compound  case  theory  shortest bond from adsorbate F to surface Si [Å]  largest C-F bond length change upon adsorption [Å]  largest C-H bond length change upon adsorption [Å]
clean p(2×2) Si(100) with tilted (buckled) surface dimers and adsorbed CH3F  molecularly adsorbed at 0.85 per nm²  r2SCAN+rVV10  2.03  0.071  -0.006